Computed values

compound & symmetry & system & method & remark & result \\
\hline
*RuH$_2$(PF$_3$)$_4$ + *H → *RuH(PF$_3$)$_4$ + *H$_2$ on Ru(0001) & - & - & harmonic transition-state theory on RPBE//rev-vdW-DF2 & a bond is so stretched that an adsorbate may be little more than its pieces; only an estimate, as no saddle converged & log10 of the backward rate constant in s⁻¹ (300 °C, per site at unit coverages) 6.2 \\
Pt & Fm$\bar{3}$m & lanthanum replacing platinum at the intrinsic stacking fault on the (111) plane & RPBE on r2SCAN geometries & not checked against measurements & segregation energy (on the site nearest the fault plane, negative if bound) -0.437 eV \\
adsorbed PO on the Ru/Si-terminated (110) surface of CsCl-type RuSi & - & - & rev-vdW-DF2 & - & shortest bond from adsorbate O to surface Si 1.71 Å; shortest bond from adsorbate P to surface Ru 2.33 Å; shortest bond from adsorbate P to surface Si 2.50 Å; O-P bond length within the adsorbate 1.68 Å \\
gas-phase dissociative ionization e⁻ + AlMe3(OH2) → AlMe2(OH2) + CH3⁺ + 2 e⁻ & - & - & ωB97M-V//ωB97X-D3(BJ) & not checked against measurements & thermochemical threshold energy at 0 K 13.53 eV \\